Computed values

DFT (LDA) predicts that C5Si4Sn (space group I-4m2, #119) has an electron effective mass m* of 0.30 m0. PBE+D3 gives GaInS2 (space group R3m, #160) an electron effective mass m* of 0.16 m0. DFT (r2SCAN) gives Mg3O5Zn2 (space group I4/mmm, #139) an electron effective mass m* of 0.30 m0. DFT-PBEsol predicts that BaHf2O6Sr (space group P4/mmm, #123) has an electron effective mass m* of 0.46 m0. rSCAN predicts that BiNbO4 (space group Cmmm) has an electron effective mass m* of 0.60 m0. DFT-PBEsol gives BaO9Pb2Sn3 (space group P4/mmm, #123) (+2% biaxial strain in the (001) plane) (remark: doubtful: the gap is so narrow that the bands may be inverted) an electron effective mass m* of 0.16 m0. r2SCAN+rVV10 predicts that orthorhombic ZnSiN2 (space group Pna21) (+1% uniaxial strain along [100]) has an electron effective mass m* of 0.34 m0. DFT-PBE gives AlO4Ta (space group C2/m, #12) an electron effective mass m* of 1.19 m0. r2SCAN+D3(BJ) predicts that MgTiSe3 (space group P4mm) (remark: doubtful) has an electron effective mass m* of 0.57 m0. DFT (LDA) gives Al2B3N6Sc (space group Amm2, #38) (remark: doubtful) an electron effective mass m* of 1.32 m0. DFT (LDA) gives Al4TeSeS2 (space group P3m1) (remark: doubtful: the gap is so narrow that the bands may be inverted) an electron effective mass m* of 0.64 m0. AM05 gives HfO8SiZr2 (space group Pmm2, #25) an electron effective mass m* of 0.41 m0. PBE+D3 predicts that GeN8Si2Sn3 (space group Pm, #6) (-3.6% biaxial strain in the (001) plane, other dimensions held) has an electron effective mass m* of 0.26 m0. DFT (LDA) gives KLiO2 (space group P6_3/mmc, #194) an electron effective mass m* of 0.87 m0. DFT-PBEsol predicts that BaO6PbTi2 (space group Pmm2, #25) (remark: doubtful) has an electron effective mass m* of 0.68 m0. SCAN gives Sr2HfZrO6 (space group Fm-3m) an electron effective mass m* of 0.50 m0. In the lab, O2Sn (rutile, P42/mnm) shows an electron mass of 0.24 m_e. DFT-PBE predicts that O2Sn (space group Fd-3m, #227) has an electron effective mass m* of 0.26 m0. revTPSS gives AlSi2TaO8 (space group I-4m2) (on the lattice of ScSi2TaO8) an electron effective mass m* of 1.34 m0. DFT-PBEsol predicts that a sheet of PtS4Sn (+1% uniaxial strain along a shortest lattice vector) has an electron effective mass m* of 0.51 m0. DFT-PBEsol predicts that LuYAl2O6 (space group P4/mmm) has an electron effective mass m* of 0.44 m0. Experimentally, unstrained TlBr (cubic, Pm-3m) has an electron mass of 0.5 m_e (polaron). DFT (r2SCAN) predicts that TlBr (space group Pm-3m) (on the lattice of TlCl) (remark: doubtful) has an electron effective mass m* of 0.19 m0. Experiment gives SiC (phase not stated) an electron mass of 0.6 m_e (mean value). GFN1-xTB (tight binding) predicts that 24R-SiC (space group R3m) has an electron effective mass m* of 0.59 m0. DFT (r2SCAN) gives SnSi3O8 (space group Cmmm) (on the lattice of GeSi3O8) an electron effective mass m* of 0.42 m0. DFT (r2SCAN) predicts that half-Heusler BiCoHf has an electron effective mass m* of 1.38 m0. DFT (r2SCAN) predicts that LaNaO6Sn2 (space group P4/mmm, #123) has an electron effective mass m* of 0.25 m0. DFT-PBEsol predicts that SiGe (space group P21/m) has an electron effective mass m* of 0.26 m0. DFT-PBEsol predicts that Ge4O16Si2SnZr (space group Cm, #8) (-2.4% uniaxial strain along [001]) has an electron effective mass m* of 0.32 m0. DFT (LDA) predicts that α-Al2O3 (space group R-3c) has an electron effective mass m* of 0.40 m0. DFT-PBEsol gives Mg2SnGeN4 (space group Pc) (+2% uniaxial strain along [001], other dimensions held) an electron effective mass m* of 0.19 m0. GFN1-xTB (tight binding) gives AgBr2Cu (space group R3m, #160) an electron effective mass m* of 0.51 m0. rSCAN predicts that Sc2SSe2 (space group P-6m2) (remark: doubtful) has an electron effective mass m* of 1.03 m0. DFT-PBEsol gives HfGe4SiN8 (space group C2/m) an electron effective mass m* of 0.22 m0.